First-principles data

Within LAK on r²SCAN geometries, an O atom (bonded to 1 In and 3 Zn; 3.97 Å from the defect) at an O vacancy (charge 0; the missing O was bonded to 4 In; nearest metals In at 1.7 Å, In at 1.8 Å, In at 2.5 Å, Zn at 2.9 Å and In at 2.9 Å) in amorphous In-Zn oxide (In:Zn = 1:2) (remark: such values missed their lab check; a learned potential made the glass; includes a lasting rearrangement of the glass) is found to have a nuclear quadrupole coupling constant C_Q of ¹⁷O of -2.68 MHz.
An O atom (bonded to 1 In and 3 Zn; 3.20 Å from the defect) at interstitial H (charge -1; as H on metal; nearest metals Zn at 1.6 Å, Zn at 1.8 Å, In at 2.2 Å, Zn at 2.6 Å and Zn at 3.4 Å) in a-InZnO (In:Zn = 1:3) was studied in LAK on r²SCAN geometries (remark: such values missed their lab check; a learned potential made the glass; usually not the lowest form at this charge; includes a lasting rearrangement of the glass; the sign means little, as η is near 1), where its nuclear quadrupole coupling constant C_Q of ¹⁷O equals 1.87 MHz.